{"compound": "rhombohedral FeGa", "space_group": "#166", "system": "Pb_Ga center (site 1 of 3), 1 out of 13", "method": "PBEsol", "density of states within about 0.4 eV of the Fermi energy [states/eV per atom]": 0.767, "spin polarization around the Fermi energy [%]": -42.80, "M_tot per cell [μB]": 23.83, "highest spin magnetic moment among all atomic sites [μB]": 2.204}
{"compound": "trigonal Cr4Se8Ti", "space_group": "#164", "system": "As_Se center (4-fold site), 1 out of 16", "method": "rMS-RPBEl", "density of states within about 0.4 eV of the Fermi energy [states/eV per atom]": 0.322, "spin polarization around the Fermi energy [%]": 50.43, "M_tot per cell [μB]": 22.55, "highest spin magnetic moment among all atomic sites [μB]": 3.034}
{"compound": "MoPt2-type Pt2W", "system": "Na_W center, 1 out of 9", "method": "HLE17", "density of states within about 0.4 eV of the Fermi energy [states/eV per atom]": 0.602}
{"compound": "tetragonal CaGa3Ir", "space_group": "#107", "system": "Va_Ga^{0} center (5-fold site), 25-atom supercell", "method": "HSE06", "density of states within about 0.4 eV of the Fermi energy [states/eV per atom]": 0.388}
{"compound": "trigonal GaIn2Te3", "space_group": "#164", "system": "In_i^{0} center, 24-atom supercell", "method": "LAK", "density of states within about 0.4 eV of the Fermi energy [states/eV per atom]": 0.388}
{"compound": "tetragonal Al2NpPd5", "space_group": "#139", "system": "In_Al center, 25% In-doped", "method": "PBEsol", "remark": "not the ground state", "density of states within about 0.4 eV of the Fermi energy [states/eV per atom]": 1.102, "spin polarization around the Fermi energy [%]": 75.72, "M_tot per cell [μB]": 7.089, "highest spin magnetic moment among all atomic sites [μB]": 3.311}
{"compound": "tetragonal Ca2CuGa4Pt3", "space_group": "#115", "system": "Va_Ga^{0} center (site 1 of 3), 30-atom supercell", "method": "r²SCAN", "density of states within about 0.4 eV of the Fermi energy [states/eV per atom]": 0.446}
{"compound": "tetragonal AlAu2Pd2", "space_group": "#139", "system": "Zn_Al center, 1 out of 5", "method": "SOGGA", "density of states within about 0.4 eV of the Fermi energy [states/eV per atom]": 0.289}